Computed values

## Ta2TiSi6 (C222)
GGA-PBE results
density of states within about 0.2 eV of the Fermi level: 0.243 states/eV per atom

## NaBi (P4/mmm), at 1 GPa
r²SCAN results
volume: 27.5 Å³ per atom

## Ni3Fe (Pmmn), +3% shear strain between [100] and [001]
GGA-PBE results
density of states within about 0.2 eV of the Fermi level: 0.883 states/eV per atom
spin polarisation near the Fermi level: -63.50 %
largest spin moment on one atom: 2.892 μB
energy relative to the unstrained cell: 1.921 meV/atom
shear stress: 2.150 GPa
measured: unstrained Fe0.25Ni0.75 (Pm-3m): ordered moment = 3.1 μB (single crystal, for Fe, 300 K, atomically ordered, neutron scattering)

## ordered W$_{0.5}$Mo$_{0.5}$Ru$_3$ (#187)
GGA-PBE results
lattice constant a: 5.499 Å
lattice constant c: 4.361 Å
density: 12.89 g/cm³
mean distance to the nearest neighbour: 2.697 Å
shortest distance from Mo to its first shell of neighbours: 2.696 Å
longest distance from Mo to its first shell of neighbours: 2.750 Å

## Mg$_3$Cd$_2$ZnSe$_6$ (#1), P1 site ordering, fraction of unlike pairs = 60%
GGA-PBEsol results
formation energy: -0.90 eV per atom

## ZrTi$_6$N$_7$ (#12), (001) biaxial strain, ε = +0.75%
GFN1-xTB (tight binding) results
volume: 9.3 Å³ per atom

## tin monocarbide (SnC) (#194)
rev-vdW-DF2 results
density: 5.198 g/cm³
mean distance to the nearest neighbour: 2.080 Å
lattice constant a: 3.602 Å
lattice constant c: 7.433 Å
mean distance from the Sn site to its 3 nearest neighbours: 2.080 Å

## CaMgFeH$_6$ (#216), +1.5% biaxial strain parallel to (110), zero out-of-plane strain
GGA-PBEsol results
lowest optical phonon at the zone centre (negative if imaginary): 163.8 cm⁻¹

## Hf8C3N3 (C2/m), +2% biaxial strain in the (001) plane, other dimensions held
r²SCAN results
mean distance to the nearest neighbour: 2.252 Å
shortest distance from Hf to its first shell of neighbours: 2.207 Å
longest distance from Hf to its first shell of neighbours: 2.363 Å

## Mo4SSe6Te (Pm)
GFN1-xTB (tight binding) results
remark: doubtful: it relaxed to a cell whose proportions differ from the given one's by over 8%; without LO-TO splitting
highest zone-center phonon: 341 cm⁻¹

## SnSb2Te4, sheet
LDA results
calculated smallest direct gap: 0.821 eV

## Si$_2$CO$_6$ (#5), uniaxially strained by -1% along [010]
HSE06@PBE results
calculated band gap: 8.11 eV